tetragonal Li₄Rb₂KCsTe₄ (space group I4mm, No. 107)
functional: HISS+SOC
remark: doubtful: it includes the strain energy of another functional's geometry
energy of mixing from CsRbLi2Te2 and KRbLi2Te2 in the P4mm structure: 1.906 meV/atom